Compound  Symmetry  System  Theory  Remark  Result
Al4GaN4As  I-4m2  -1.5% uniaxial strain along [001]  HSE06  -  near-Fermi-level density of states (DOS, window half-width ≈ 0.2 eV) 0.074 states/eV per atom
TiSe2  R-3m  -  HSE12s  -  near-Fermi-level density of states (DOS, window half-width ≈ 0.2 eV) 0.065 states/eV per atom
Ga2Sb2NP3  P3m1  with the lattice vectors of Ga2Al2NP3  r²SCAN  -  near-Fermi-level density of states (DOS, window half-width ≈ 0.2 eV) 0.288 states/eV per atom
ordered In0.6Ga0.4P  P4/mmm  -  PBEsol  -  near-Fermi-level density of states (DOS, window half-width ≈ 0.2 eV) 0.347 states/eV per atom
SnZn3Rh4  I4/mmm  -  PBEsol  -  near-Fermi-level density of states (DOS, window half-width ≈ 0.2 eV) 0.314 states/eV per atom
BiCo2MgO6  R3  under 12 GPa  r²SCAN  -  near-Fermi-level density of states (DOS, window half-width ≈ 0.2 eV) 0.354 states/eV per atom
RhIrSi2  P2_1/m  +1% (010) biaxial strain, out-of-plane dimension fixed  optB88-vdW  doubtful: the average over energy may be far from the value at the Fermi level itself, and can even change the other way  near-Fermi-level density of states (DOS, window half-width ≈ 0.2 eV) 0.344 states/eV per atom
Cu2RhFe  P4/mmm  -  PBEsol  -  near-Fermi-level density of states (DOS, window half-width ≈ 0.2 eV) 0.795 states/eV per atom; Fermi velocity averaged over the Fermi surface 3.030 10⁵ m/s; spin polarisation in the vicinity of the Fermi level -42.40 %; isotropic shear modulus μ (Hill approximation) 67.70 GPa; VRH Young's modulus 181.7 GPa; stiffness matrix element C11 240.1 GPa
BiPd2Te  P-6m2  under uniaxial strain of +2.4% in the [1-100] direction  BLYP  -  near-Fermi-level density of states (DOS, window half-width ≈ 0.2 eV) 0.515 states/eV per atom; Fermi velocity averaged over the Fermi surface 5.745 10⁵ m/s
Sn3In2Pd3  R-3m  under 5 GPa  optB88-vdW  -  near-Fermi-level density of states (DOS, window half-width ≈ 0.2 eV) 0.349 states/eV per atom
Sr2Pt6Si  C2/m  -  SCAN+rVV10  -  near-Fermi-level density of states (DOS, window half-width ≈ 0.2 eV) 0.332 states/eV per atom
AuPdV  Pmmm  under uniaxial strain of -2% in the [001] direction  SCAN  -  near-Fermi-level density of states (DOS, window half-width ≈ 0.2 eV) 0.675 states/eV per atom
CuAu5Ag4  P2/m  -  WC  -  near-Fermi-level density of states (DOS, window half-width ≈ 0.2 eV) 0.267 states/eV per atom
Sc3As2S  P-3m1  -  LDA  -  near-Fermi-level density of states (DOS, window half-width ≈ 0.2 eV) 0.321 states/eV per atom
V5TiC4  P4/m  -  PBEsol  -  near-Fermi-level density of states (DOS, window half-width ≈ 0.2 eV) 0.521 states/eV per atom; isotropic shear modulus μ (Hill approximation) 186.8 GPa; VRH Young's modulus 461.8 GPa; stiffness matrix element C11 561.4 GPa; stiffness matrix element C12 123.8 GPa; stiffness matrix element C13 181.7 GPa
C15 W2Hf  -  -  r2SCAN-L  -  near-Fermi-level density of states (DOS, window half-width ≈ 0.2 eV) 0.394 states/eV per atom